DFT results

amorphous Si3N4 with 4.3 NH2 and 4.3 NH per nm², reaction N-H* + Ru(EtCp)2 → N-Ru(EtCp)* + EtCpH (Ru(EtCp)2 = bis(ethylcyclopentadienyl)ruthenium) at a full inhibitor layer of methanesulfonic acid (bound by MeSO3H + NH2* → CH3SO3* + NH3; 3.4 per nm²), 1.16 nm² cell
functional: rev-vdW-DF2//r2SCAN+rVV10
remark: not checked against measurements; a higher saddle may lie on the way; its edge-sharing tetrahedra may be unusually reactive; one patch of a glass that a learned potential made; the slab has a lower form
transition-state energy relative to the separated reactants: 3.80 eV
barrier height measured from the adsorbed state: 4.48 eV
increase in TS energy caused by the inhibitor, relative to the uninhibited surface, each at its best site: 2.17 eV

clean Mo(110), reaction Mo(CO)6 → Mo(CO)6* (between the inhibitors) at a full inhibitor layer of 2,2,6,6-tetramethyl-3,5-heptanedione (enol) (bound by Hthd → C11H19O2* + ½ H2; 1.3 per nm²), 1.54 nm² supercell
functional: r2SCAN+rVV10
remark: not checked against measurements; the top may be a constrained point on the way into the layer
transition-state energy relative to the separated reactants: -0.41 eV
barrier height measured from the adsorbed state: 0.12 eV

glassy Si4O5N2, reaction Si-O + H2O → Si-OH + H-O of one molecule with one Si-O bond, attack on Si bonded to 2 O and 2 N, cleaving one 1.65 Å bond to O that bridges 2 Si at 91°, site chosen for low TS energy
functional: rev-vdW-DF2 on r2SCAN+rVV10 geometries
remark: barely checked against measurements; a learned potential made the glass; probably about 0.2 eV too low, to judge by coupled cluster on molecules; the highest of 2 saddles
saddle-point energy (isolated molecule + pristine glass taken as zero): 0.17 eV
energy barrier relative to the most stable pre-reaction complex at the bond: 0.22 eV

amorphous Al2O3 with 7.2 OH/nm², reaction Mo(CO)6 → Mo(CO)5* + CO at a full inhibitor layer of (dimethylamino)trimethylsilane (bound by SiMe3(NMe2) + H* → SiC3H9* + C2H7N; 2.7 per nm²), less one molecule per cell,, 1.11 nm² supercell
functional: rev-vdW-DF2//r2SCAN+rVV10
remark: not checked against measurements; one patch of a glass that a learned potential made; the slab has a lower form
transition-state energy relative to the separated reactants: 0.80 eV
barrier height measured from the adsorbed state: 1.30 eV
reaction energy before product desorption, relative to the separated reactants: -0.02 eV
ΔEr for non-interacting reactants going to non-interacting products: 0.24 eV

amorphous SiO2 with 4.1 OH/nm², reaction [CHO2]* + Ru(EtCp)2 → EtCp* + [CHO2]Ru(EtCp) (Ru(EtCp)2 = bis(ethylcyclopentadienyl)ruthenium) at a full inhibitor layer of HCOOH (bound by HCOOH + OH* → CHO2* + H2O; 4.1 per nm²), 1.45 nm² supercell
functional: HSE06-D3(BJ)//r2SCAN+rVV10
remark: not checked against measurements; from a constrained structure, not a true saddle; one patch of a glass that a learned potential made; the slab has a lower form
transition-state energy relative to the separated reactants: 2.80 eV
barrier height measured from the adsorbed state: 3.68 eV

clean W(110), reaction HfCl4 → HfCl3* + Cl* at a full inhibitor layer of acetic acid (bound by AcOH → C2H3O2* + ½ H2; 7.4 per nm²), less one molecule per cell,, 1.48 nm² supercell
functional: optB88-vdW//r2SCAN+rVV10
remark: not checked against measurements; the inhibitors move aside, over an unknown barrier
transition-state energy relative to the separated reactants: 1.92 eV
barrier height measured from the adsorbed state: 2.39 eV
increase in TS energy caused by the inhibitor, relative to the uninhibited surface, each at its best site: 4.36 eV
reaction energy before product desorption, relative to the separated reactants: 0.75 eV

clean TiN(100), reaction [C4H9S]* + Mo(NtBu)2(NMe2)2 → NMe2* + [C4H9S]Mo(NtBu)2(NMe2) (Mo(NtBu)2(NMe2)2 = bis(tert-butylimido)bis(dimethylamido)molybdenum) at a full inhibitor layer of butanethiol (bound by BuSH → C4H9S* + ½ H2; 5.6 per nm²), less one molecule per cell,, 1.78 nm² supercell
functional: optB88-vdW//r2SCAN+rVV10
remark: not checked against measurements; from a constrained structure, not a true saddle; the reference layer relaxed to a lower form
transition-state energy relative to the separated reactants: 5.11 eV

amorphous HfO2 with 6.7 OH/nm², reaction O-[C3H9Si]* + Hf(NMe2)4 → O-Hf(NMe2)3* + [C3H9Si]NMe2 (Hf(NMe2)4 = tetrakis(dimethylamido)hafnium) at a full inhibitor layer of hexamethyldisilazane (bound by SiMe3(NHSiMe3) + H* → SiC3H9* + SiC3H11N; 2.5 per nm²), less one molecule per cell,, 1.19 nm² supercell
functional: optB88-vdW//r2SCAN+rVV10
remark: not checked against measurements; from a constrained structure, not a true saddle; one patch of a glass that a learned potential made; other bonds change too
transition-state energy relative to the separated reactants: -0.37 eV
barrier height measured from the adsorbed state: 0.96 eV

amorphous TiO2 with 4.1 OH/nm², reaction O-H* + MoCl5 → O-MoCl4* + HCl at a full inhibitor layer of bis(dimethylamino)dimethylsilane (bound by SiMe2(NMe2)2 + H* → SiC4H12N* + C2H7N; 2.0 per nm²), 1.46 nm² supercell
functional: HSE06-D3(BJ)//r2SCAN+rVV10
remark: not checked against measurements; its electronic state is in doubt; one patch of a glass that a learned potential made
transition-state energy relative to the separated reactants: -0.25 eV
increase in TS energy caused by the inhibitor, relative to the uninhibited surface, each at its best site: 0.86 eV

clean Ru(0001), reaction Ru(C6H6)(chd) → C12H13Ru* + H* (by C-H scission; Ru(C6H6)(chd) = (benzene)(1,3-cyclohexadiene)ruthenium) at a full inhibitor layer of aniline (bound by aniline → C6H6N* + ½ H2; 1.9 per nm²), less one molecule per cell,, 1.57 nm² supercell
functional: rev-vdW-DF2//r2SCAN+rVV10
remark: not checked against measurements; an unconfirmed saddle
transition-state energy relative to the separated reactants: -1.95 eV
barrier height measured from the adsorbed state: 0.44 eV
increase in TS energy caused by the inhibitor, relative to the uninhibited surface, each at its best site: 0.67 eV

organosilicate glass (SiCOH) with two methyl groups to three Si (modelled as Si27C18O45H54), reaction Si-CH3 + HF → Si-F + CH4 of one molecule with one Si-CH3 bond, at one 1.83 Å bond picked for a low transition state, with the attacked Si bonded to 3 O and 1 C, and the leaving C to 3 H and 1 Si at angles of 110°, 111° and 113° to the bond
functional: r2SCAN+rVV10
remark: barely checked against measurements; the glass is a bond-switching model; probably about 0.2 eV too low, to judge by coupled cluster on molecules
saddle-point energy (isolated molecule + pristine glass taken as zero): 1.24 eV
energy barrier relative to the most stable pre-reaction complex at the bond: 1.71 eV

disordered RuO2 layer on Ru(0001), with 3.8 OH per nm² (a model of ruthenium's native oxide), reaction Ru(tmm)(CO)3 → Ru(tmm)(CO)2* + CO (Ru(tmm)(CO)3 = tricarbonyl(trimethylenemethane)ruthenium) at a full inhibitor layer of aniline (bound by aniline + OH* → C6H6N* + H2O; 3.8 per nm²), 1.57 nm² supercell
functional: r2SCAN+rVV10
remark: not checked against measurements; from a constrained structure, not a true saddle; one patch of a glass that a learned potential made
transition-state energy relative to the separated reactants: 3.12 eV
barrier height measured from the adsorbed state: 3.65 eV
increase in TS energy caused by the inhibitor, relative to the uninhibited surface, each at its best site: 2.80 eV

Si22C22O33H66 supercell representing low-k OSG (SiCOH) with one terminal methyl per Si, reaction Si-CH3 + HCl → Si-Cl + CH4 of one molecule with one Si-CH3 bond, single typical site: bond length 1.84 Å, Si under attack with 3 O and 1 C neighbors, departing C with 3 H and 1 Si neighbors and angles to the bond of 110°, 111° and 112°
functional: rev-vdW-DF2 on r2SCAN+rVV10 geometries
remark: barely checked against measurements; the glass is a bond-switching model; probably about 0.2 eV too low, to judge by coupled cluster on molecules
saddle-point energy (isolated molecule + pristine glass taken as zero): 1.66 eV
energy barrier relative to the most stable pre-reaction complex at the bond: 2.06 eV

OSG network (SiCOH) of composition Si32C16O48H32 whose bridging units are 25% CH2, reaction Si-O + HCl → Si-Cl + H-O of one molecule with one Si-O bond, at a typical Si–O–Si linkage of 140°, breaking bond 1.63 Å, target Si bonded to 3 O and 1 C, leaving O to 2 Si
functional: r2SCAN+rVV10
remark: barely checked against measurements; the glass is a bond-switching model; probably about 0.2 eV too low, to judge by coupled cluster on molecules; the attacked bond doesn't fully break
saddle-point energy (isolated molecule + pristine glass taken as zero): 1.43 eV
energy barrier relative to the most stable pre-reaction complex at the bond: 1.78 eV

hydrogenated amorphous SiCN with 39 atomic percent hydrogen (simulated as Si36N22C28H54), reaction Si-H + HCl → Si-Cl + H2 of one molecule with one Si-H bond, Si–H 1.5 Å, one bond taken as typical, target Si bearing 1 H, 1 N and 2 C, outgoing H linked to 1 Si
functional: rev-vdW-DF2 on r2SCAN+rVV10 geometries
remark: barely checked against measurements; the glass is a bond-switching model; probably about 0.2 eV too low, to judge by coupled cluster on molecules
saddle-point energy (isolated molecule + pristine glass taken as zero): 0.93 eV
energy barrier relative to the most stable pre-reaction complex at the bond: 1.39 eV

bare C54 TiSi2(001) surface, reaction MoO2Cl2 → MoO2Cl2* (between the inhibitors) at a full inhibitor layer of pyridine (bound by pyridine → C5H4N* + H*; 3.8 per nm²), 1.57 nm² supercell
functional: optB88-vdW//r2SCAN+rVV10
remark: not checked against measurements; a lower path may exist; the slab has a lower form; the top may be a constrained point on the way into the layer
transition-state energy relative to the separated reactants: -1.07 eV